## K<sub>4</sub>SiGeSb<sub>4</sub> [I222, No. 23]
PBEsol results
CBM effective mass: 0.58 m0

## PbO [I4/m], +1.2% shear strain between [100] and [001]
TASK results
calculated band gap E<sub>g</sub>: 2.7 eV
measured: unstrained PbO (phase not stated): band gap = 2.8 eV